A K vacancy defect in potassium periodate (#88) was studied in r2SCAN with HSE06 band edges (remark: further charges may be stable), where its acceptor level (0/1−) above Ev equals 1.81 eV and its acceptor level (0/1−) below Ec equals 2.62 eV.
Within r2SCAN with HSE06 band edges, F substituting for O in cubic strontium titanate (#221) (remark: further charges may be stable; The perfect crystal gains by a distortion that a defect or a carrier set off in another calculation, so it is probably unstable at 0 K, and these numbers are for the undistorted form) is found to have a donor level (1+/0) above Ev of 3.34 eV and a donor level (1+/0) below Ec of 0.00 eV.
C substituting for O in AgSnO5P (#15) (site 8f at 0.18 0.42 0.9) was studied in HSE06, where its double acceptor level (1−/2−) above Ev equals 2.84 eV and its double acceptor level (1−/2−) below Ec equals 0.35 eV.
A H interstitial in ZnBeGe2As4 (#82) was studied in r2SCAN with HSE06 band edges, where its transition level (1+/1−) above Ev equals 0.84 eV and its transition level (1+/1−) below Ec equals 0.46 eV.
Within r2SCAN+rVV10 with HSE06 band edges, Al substituting for Te in tellurium dioxide (#15) (remark: further charges may be stable) is found to have an acceptor level (0/1−) above Ev of 0.34 eV and an acceptor level (0/1−) below Ec of 3.43 eV.
A H interstitial in Ba8Al10O41B12 (#2) was studied in r2SCAN with HSE06 band edges, where its transition level (1+/1−) above Ev equals 3.88 eV and its transition level (1+/1−) below Ec equals 2.36 eV.
Within DD-RSH-CAM, a C vacancy defect in cesium selenocyanate (#62) is found to have a double donor level (2+/1+) above Ev of 0.30 eV, a double donor level (2+/1+) below Ec of 6.28 eV, a donor level (1+/0) above Ev of 1.46 eV, a donor level (1+/0) below Ec of 5.12 eV, an acceptor level (0/1−) above Ev of 4.23 eV and an acceptor level (0/1−) below Ec of 2.35 eV.
Within r²SCAN, a complex of Si substituting for Hf and Mg substituting for Hf in HZO (#7) (an ordered alloy) (remark: the host may rearrange around Mg_Hf–Si_Hf(+1); a lower state of Mg_Hf–Si_Hf(+1) may be missing; the host may rearrange around Mg_Hf–Si_Hf(0)) is found to have a donor level (1+/0) above Ev of 0.10 eV.
A Nb vacancy defect in NbCu3Se2S2 (#35) was studied in HSE06 (remark: further charges may be stable), where its acceptor level (0/1−) above Ev equals 0.77 eV, its acceptor level (0/1−) below Ec equals 1.55 eV, its double acceptor level (1−/2−) above Ev equals 1.52 eV and its double acceptor level (1−/2−) below Ec equals 0.80 eV.
Te on Bi's site in LaBi3Te6 (P21/m) (site 2e at 0.96 0.25 0.7) was studied in r2SCAN+rVV10 with HSE06 band edges, where its donor level (1+/0) above Ev equals 0.58 eV, its donor level (1+/0) below Ec equals 0.54 eV, its acceptor level (0/1−) above Ev equals 0.61 eV and its acceptor level (0/1−) below Ec equals 0.51 eV.
Within r2SCAN with HSE06 band edges, F substituting for S in CuYTeS (#14) is found to have a donor level (1+/0) above Ev of 1.12 eV and a donor level (1+/0) below Ec of 0.01 eV.
Within DD-RSH-CAM, an O vacancy defect in eulytite-type bismuth germanate (remark: further charges may be stable) is found to have a transition level (2+/0) above Ev of 2.88 eV and a transition level (2+/0) below Ec of 3.21 eV.
Within HSE06, an O vacancy defect in TiGa4O8 (#12) (site 4i at 0.17 0 0.22) (remark: further charges may be stable) is found to have a transition level (2+/0) above Ev of 3.67 eV and a transition level (2+/0) below Ec of 0.59 eV.
Within r2SCAN with HSE06 band edges, an O vacancy defect in monoclinic hafnium oxide (#14) (site 4e at 0.43 0.17 0.66) (remark: further charges may be stable) is found to have a double acceptor level (1−/2−) above Ev of 5.50 eV and a double acceptor level (1−/2−) below Ec of 0.19 eV.
Within HSE06, a H interstitial in niobium dioxide (#14) (remark: further charges may be stable) is found to have a transition level (1+/1−) above Ev of 1.15 eV and a transition level (1+/1−) below Ec of 0.03 eV.
Within HSE06, S on the Cd site in wurtzite cadmium sulfide (remark: further charges may be stable) is found to have a double donor level (2+/1+) above Ev of 0.36 eV, a double donor level (2+/1+) below Ec of 1.87 eV, a donor level (1+/0) above Ev of 0.71 eV, a donor level (1+/0) below Ec of 1.52 eV, a transition level (0/2−) above Ev of 1.96 eV and a transition level (0/2−) below Ec of 0.27 eV.